First-principles data

[r2SCAN+rVV10] CsTlSb (P-1, no. 2): mean Bader atomic volume of cesium = 40.5 Å³, mean Bader atomic volume of thallium = 37.3 Å³, mean Bader atomic volume of antimony = 45.5 Å³
[r2SCAN+rVV10] Cs3SbSe4 (Pnma): mean Bader atomic volume of cesium = 39.7 Å³, mean Bader atomic volume of antimony = 22.1 Å³, mean Bader atomic volume of selenium = 43.0 Å³